Ir3W2Mg in No. 123, 193Ir Mössbauer parameters | r²SCAN | site-averaged isomer shift δ_IS (rel. to Ir metal) 0.72 mm/s